Calculated properties

| crystal | symmetry | functional | remark | formation energy [eV/atom] |
|---|---|---|---|---|
| TiTaAl2 | Cmmm, no. 65 | WC | doubtful: it includes the strain energy of another functional's geometry | -0.33 |